First-principles data

r2SCAN predicts that an O atom (bonded to 1 In, 1 Ga and 2 Zn; 3.21 Å from the defect) at an O vacancy (charge +2; the missing O was bonded to 2 In, 1 Ga and 1 Zn; nearest metals Ga at 2.2 Å, In at 2.3 Å, In at 2.6 Å, Zn at 3.7 Å and Zn at 3.7 Å) in InGaZnO4 in a low-density amorphous state at 5.53 g/cm³ (remark: not checked against measurements; a learned potential made the glass; includes a lasting rearrangement of the glass; without the cell's charged background, about 0.2 eV higher per unit of positive charge; with the core hole its sign may differ) has an initial-state O 1s core-level binding energy shift relative to the O average in the defect-free film of 0.33 eV and an initial-state chemical shift of the O 1s XPS binding energy from the same atom's defect-free value of 0.28 eV.